{"compound": "reaction Ir(MeCp)(cod)* → Ir(cyclo[C(CH2)CHCHCHCH])(cod)* + H* on Ir(111)", "system": "cod: 1,5-cyclooctadiene", "method": "harmonic transition-state theory on rev-vdW-DF2", "remark": "this method missed its lab check on barriers; an adsorbate's ring lies on the surface, and has nearly left its metal", "300 °C reverse rate constant per site at unit coverages, log10(k/s⁻¹)": -15.8}
{"compound": "inward diffusion of O at the Si/Ti-terminated C54-TiSi2(131) surface", "system": "axes a < b < c, the most weakly bound atom of an adsorbed layer of 5.4 O atoms/nm² (4 per cell), with the others left on the surface, from its most stable site up to 2.15 Å deep to that 2.15 to 4.3 Å deep", "method": "r2SCAN+rVV10 on rescaled rev-vdW-DF2 geometries", "remark": "not checked against measurements; metastable, as a structure with another adatom moved lies lower", "overall energy barrier without zero-point correction [eV]": 0.90}
{"compound": "organosilicate glass (SiCOH) with CH2 as a quarter of its bridges (modelled as Si32C16O48H32)", "system": "reaction Si-C + CH3OH → Si-OCH3 + H-C of one molecule with one Si-C bond, at one 1.86 Å bond picked as typical, with the attacked Si bonded to 2 O and 2 C, and the leaving C to 2 H and 2 Si at angles of 108°, 110° and 118° to the bond, in the product", "method": "r2SCAN+rVV10", "remark": "the glass is a bond-switching model", "Si(attacked)–C(leaving) distance [angstrom]": 3.59, "distance of the molecule's oxygen atom from the attacked silicon atom [angstrom]": 1.64, "separation of the migrating hydrogen from the molecule-derived oxygen [angstrom]": 2.37, "interatomic distance between the departing C and the migrating H [angstrom]": 1.09}
{"compound": "wurtzite AlN", "space_group": "P63mc", "system": "C_N–C_N, charge +1, spin 1/2, about Cs symmetry, nucleus: Al with 3 N at 1.89 Å and 2 C at 1.94 to 2.30 Å, 1.94 Å from the atom with the most spin", "method": "r2SCAN on HSE06 geometries", "remark": "this charge is never the stable one", "aluminum-27 nuclear quadrupole coupling eQV_zz/h [MHz]": 3.00, "spin-up minus spin-down electron count in the atom's Voronoi cell [electrons]": 0.006}